Simulation summary

Within ωB97X-D3(BJ), the vapor-phase ligand metathesis of SiH₂I₂ with SiCl(CH₃)₃ giving SiHClI₂ and SiH(CH₃)₃ is found to have a molar reaction entropy Δ_rS at T = 298 K and p = 1 bar of 5.4 J/(mol K) and a zero-point vibrational energy contribution to the heat of reaction of 0.0 kJ/mol.
Vanadium incorporated on the Zn sublattice in ZnInGaO₄ (No. 160) (ordered host, defect charge +1, spin moment 2 μ_B per defect, carrier scattering of phonons omitted, defect density 1E20/cm³, direction-averaged) was studied in r²SCAN + T-matrix and Boltzmann transport (remark: this method missed its lab check on dopants that give free carriers; the defect's scattering is probably a little low; leaves out scattering by the defect's spin or reorientation; the real, disordered material conducts heat much less well), where its lattice thermal conductivity κ_L at room temperature including only the force-constant perturbation of the defect equals 23.0 W/(m K).
An O atom (of a hydroxyl; neighbours Ga at 1.84 Å (which has 4 O), Zn at 2.03 Å (4 O); H at 0.987 Å; 0.99 Å from the defect) at interstitial H (charge +1; as a hydroxyl; nearest metals Zn at 2.3 Å, Zn at 2.4 Å, Zn at 2.4 Å, Ga at 2.6 Å and Zn at 3.1 Å) in gallium zinc oxide (amorphous, 1 Ga per 5 Zn) was studied in r²SCAN (remark: not checked against measurements; a learned potential made the glass; includes a lasting rearrangement of the glass; without the cell's charged background, about 0.2 eV higher per unit of positive charge; with the core hole its sign may differ), where its initial-state O 1s binding energy relative to the average for oxygen in the defect-free film equals 0.36 eV and its O 1s binding energy shift in the initial-state approximation, relative to the same atom without the defect equals 1.19 eV.
C on N's site next to a vacancy of N in h-BN (P63/mmc) (at the measured lattice, charge +1, spin 1/2, about Cs symmetry, nucleus: N with 3 B at 1.41 to 1.49 Å, 2.5 Å from the atom with the most spin) was studied in DD-PBE0 on HSE06 geometries, where its ¹⁴N isotropic hyperfine coupling constant equals 2.01 MHz, its axial part b of the ¹⁴N hyperfine interaction (A∥ = a_iso + 2b) equals 3.08 MHz, its e²Qq/h (¹⁴N) equals -0.68 MHz and its spin-up minus spin-down electron count in the atom's Voronoi cell equals 0.057 electrons.
the splitting of surface-bound HfHNCl into surface-bound HfHCl and one nitrogen adatom on the hafnium/nitrogen-terminated (100) face of HfN was studied in r²SCAN+rVV10//rev-vdW-DF2 (remark: this method puts whole depositions too far uphill), where its energy change of the surface reaction, each species adsorbed on its own equals 2.50 eV.
the reactant complex of the gas-phase protolysis Nb(CH3)3Cl2 + CH3OH → Nb(CH3O)(CH3)3Cl + HCl (singlet) was studied in PBE0-D3(BJ)//ωB97X-D3(BJ) (remark: not checked against measurements), where its enthalpy relative to the separated reactants at 298 K equals -21.2 kJ/mol.
Within LAK on r²SCAN geometries, an O atom (bonded to 1 In and 2 Ga; 3.20 Å from the defect) at an O vacancy (charge 0; the missing O was bonded to 1 In and 2 Ga; nearest metals Ga at 1.3 Å, Ga at 1.8 Å, In at 2.4 Å, Ga at 3.3 Å and Ga at 3.6 Å) in indium gallium oxide (amorphous, 1 In per 5 Ga) (remark: such values missed their lab check; a learned potential made the glass) is found to have a ¹⁷O quadrupolar coupling constant C_Q of 4.66 MHz.
Within r²SCAN, an O atom (bonded to 4 Zn; 3.80 Å from the defect) at an O vacancy (charge +2; the missing O was bonded to 1 In, 1 Ga and 2 Zn; nearest metals Zn at 1.9 Å, Zn at 2.2 Å, Ga at 2.4 Å, In at 2.6 Å and Zn at 3.1 Å) in amorphous InGaZnO_x (In/Ga/Zn molar ratio 5/1/6) (remark: not checked against measurements; a learned potential made the glass; without the cell's charged background, about 0.2 eV higher per unit of positive charge; with the core hole its sign may differ) is found to have an initial-state O 1s binding energy relative to the average for oxygen in the defect-free film of 0.53 eV and an O 1s binding energy shift in the initial-state approximation, relative to the same atom without the defect of -0.07 eV.